Computed values

According to DFT (PBEsol), orthorhombic Al3PAsSb (C222_1) has a computed band gap of 1.1 eV.

According to HSE03, cubic Nb4Rh4Sn3Sb (P-43m) (-0.5% equibiaxial strain in (111)) has a computed band gap of 0.0 eV.